Formula	Symmetry	Theory	Bulk modulus [GPa]
ordered Cd₀.₂Zn₀.₈S	I4̄m2, #119	GGA-PBE	63
TiNbO₄	Pmn2₁, #31	PET-OMat-S (machine-learned potential)	206
ReMoO6	P4/mmm	PET-OMat-S (machine-learned potential)	213
Be₃La₂P₄	P6̄m2, #187	AM05	68
ScGa₃C₃	P6₃/mmc, #194	GGA-PBE	150
CuAl₅	R3̄c, #167	EAM (force field)	91
Cd6SSe3Te2	C2/m	PET-MAD-S 1.6 (machine-learned potential)	54
Au5Ag2	R-3m	PET-OMAD-S (machine-learned potential)	147